Computed values

crystal & space group & theory & density [g/cm3] & average distance from each atom to its closest neighbor [Å] & unit-cell edge length a [Å] & unit-cell edge length c [Å] & avg. NN distance at the Li site (11 neighbors) [Å] \\
\hline
Ti2PtLiIn2 & P-6m2 & r²SCAN & 8.389 & 2.709 & 4.599 & 5.698 & 2.890 \\